Calculated properties

Calculations on CH3OH(ads) on Ru(0001) at a preadsorbed p-cymene coverage of 0.6 nm⁻² (1.59 nm² cell, cymene: p-cymene) with RPBE//rev-vdW-DF2 (remark: the same calculation in rev-vdW-DF2 missed its lab check on clean surfaces) yield an adsorption energy (negative if bound) of 0.00 eV.
With PBEsol ΔSCF on r²SCAN geometries, we obtain for La on Ca's site next to interstitial H in CaF2 in Fm-3m (charge 0, atom: Ca with 8 F at 2.34 to 2.42 Å, 2.7 Å from the defect) (remark: such values missed their lab check, which had only other elements) a core-level Ca 2p binding-energy shift (relative to the perfect crystal) of -0.21 eV.
Calculations on monoclinic (P21/c) HfO2 with Na on 6.25% of the cation sites and compensating vacancies on 4.69% of the O sites (stress-free, one quasi-random Hf30Na2O61 cell) with r²SCAN+rVV10 yield a density of 9.601 g/cm³ and an effective polar phonon frequency of 342 cm-1.
With RPBE on rescaled rev-vdW-DF2 geometries, we obtain for H absorbed interstitially below the ferromagnetic Co(0001) surface (H coverage 14.7 atoms/nm² (7 per cell), most weakly bound atom at its most stable site 2.15–4.3 Å below the surface, the rest staying adsorbed) (remark: the same calculation in rev-vdW-DF2 missed its lab check on pure metals) an energy relative to H on the surface of 0.50 eV.
With r²SCAN ΔSCF on r²SCAN+rVV10 geometries, we obtain for an I atom (in I3Ti; bonded to Ti, and to 2 Zr of the surface) of reacted TiI4 (split into I3Ti (on O and Zr) and I (on Zr)) on bare (-111) surface of monoclinic ZrO2 (at a coverage of 0.75/nm²) (remark: its lab check passed, but had no case like this; other products may be lower) a core-level I 3d5/2 binding energy (from the vacuum level of the adsorbate-free surface, calibrated to one measured line) of 624.53 eV.
With DFT-r2SCAN, we obtain for an O atom (neighbours In at 2.05 Å (which has 6 O), In at 2.12 Å (6 O), In at 2.17 Å (6 O), In at 2.65 Å (5 O); 2.75 Å from the defect) at an O vacancy (charge 0; the missing O was bonded to 2 In and 1 Ga; nearest metals In at 1.6 Å, Ga at 1.7 Å, In at 2.6 Å, In at 3.3 Å and In at 3.6 Å) in amorphous In-Ga oxide (In:Ga = 2:1) (remark: such values missed their lab check; a learned potential made the glass) a quadrupole coupling C_Q of ¹⁷O of -3.94 MHz and a field-gradient asymmetry η of 0.61.
With r²SCAN on r²SCAN+rVV10 geometries, we obtain for a Si atom (in a molecule with no bond to the surface; bonded to N and 3 C; one of 2 alike) of intact adsorbed SiMe3(NHSiMe3) on OH/H-terminated Si(100)-(2×1) (one of each per dimer, all OH on the same side of the dimer row) (at a coverage of 0.85/nm²) (remark: the surface is metastable, as it has a lower form) a Bader charge of Si (ground state) of 2.86 e, a Bader charge of Si (with the core hole, counting its charge) of 2.09 e, an adsorbate's gain of Bader electrons with the core hole (which overstates the charge transfer) of 0.07 and a range of the initial-state Si 2p3/2 shifts over the like atoms (highest less lowest) of 0.07 eV.
With rev-vdW-DF2, we obtain for the reaction Cu(CH3)* + H* → Cu* + CH4* on Al/Cu-terminated η2-CuAl(001) (axes b < c < a) (remark: this method puts whole depositions too far uphill) a reaction energy (each species adsorbed separately) of 0.17 eV.
With DFT-r2SCAN, we obtain for Mg on In's site next to a vacancy of O in bixbyite In2O3 in Ia-3 (on the In site with 6 O neighbours at a mean 2.19 Å, net spin 1 μB at charge +2 and 0 μB at charge +1, in a metastable form at charge +1) (remark: one charge would lose its carrier to a band; depends on the cell's size; the host also self-traps holes; such energies were too low in their lab check) a vertical photoionization energy (hole release from charge +2) of 0.08 eV.
With LAK with a full core hole on r²SCAN geometries, we obtain for an O atom (neighbours Ga at 1.89 Å (which has 4 O), Zn at 2.02 Å (4 O), In at 2.27 Å (6 O), In at 2.35 Å (6 O)) in a-In–Ga–Zn–O with cation ratio In:Ga:Zn = 2:1:1 (quenched structure 6, no defects, broadening of 1 eV, energy axis shifted so the ZnO peak matches experiment) (remark: not checked against measurements; a learned potential made the glass) a peak cross-section of the O K-edge absorption (1st of 2 peaks) of 0.94 Mb and a peak cross-section of the O K-edge absorption (2nd of 2 peaks) of 0.88 Mb.
With DFT-r2SCAN, we obtain for an O atom (bonded to 4 Zn; 3.09 Å from the defect) at an O vacancy with one H 2.2 Å away (charge -1; as H on metal; the missing O was bonded to 4 Zn; the metals nearest to the vacant site are Zn at 1.6 Å, Zn at 1.6 Å, Zn at 1.9 Å, Zn at 2.3 Å and Zn at 3.4 Å) in amorphous ternary oxide containing indium and zinc in a mole ratio of 1 to 5 (remark: such values missed their lab check; a learned potential made the glass; it may ionize in a larger cell; metals trap two of the electrons, and in HSE06 such forms are almost never as stable as charge +1) a quadrupole coupling C_Q of ¹⁷O of 1.79 MHz and a field-gradient asymmetry η of 0.67.
With HSE06 ΔSCF on r²SCAN+rVV10 geometries, we obtain for a C atom (in C4H12NO3Si; bonded to 2 H, N and C; one of 2 alike) of the adsorbed product of the step O-SiH2(NEt2)* + O3 → O-SiH(NEt2)(OOOH)* (earlier: SiH2(NEt2)2 binds at O-H and loses NEt2 as HNEt2) on (101)-oriented α-cristobalite SiO2 with a single-silanol surface concentration of 4.9 × 10¹⁴ cm⁻² (at a coverage of 0.61/nm²) (remark: not checked against measurements; the product may have lower forms) a core-level C 1s binding-energy shift (relative to C bonded to 2 H, N and C in gaseous SiH2(NEt2)2) of 0.01 eV.
Calculations on HfF4* + SiH3* → HfF3* + SiH3F* over Si-terminated HfSi(210), with the axes ordered b < c < a with rev-vdW-DF2 (remark: this method missed its lab check) yield an activation barrier from the separately adsorbed reactants of 0.95 eV.
With DFT-r2SCAN, we obtain for He trapped at a vacancy of C in WC in P-6m2 (He next to 4 W and 1 C, including the vacancy's formation, He taken from He gas, removed C referred to the pure element) (remark: not checked against measurements) a solution energy (without zero-point energy) of 6.50 eV and a solution energy (with zero-point energy) of 6.59 eV.
Calculations on subsurface fluorine occupying an interstitial position in Si-terminated Mo3Si(110) (F coverage 4.4 atoms/nm² (3 per cell), most weakly bound atom at its most stable site 2.15–4.3 Å below the surface, the rest staying adsorbed) with r²SCAN+rVV10 on rescaled rev-vdW-DF2 geometries (remark: the same calculation in rev-vdW-DF2 missed its lab check on pure metals) yield an energy relative to F on the surface of 5.40 eV.
Calculations on Ti-site B in amorphous Ti47N33O20 (average over sites) with DFT-r2SCAN (remark: a learned potential made the glass) yield a Bader charge of B of 1.56 e, a Bader volume of B of 4.2 Å³, a magnetic moment of B of 0 μB and a distance from B to its nearest atom of 1.48 Å.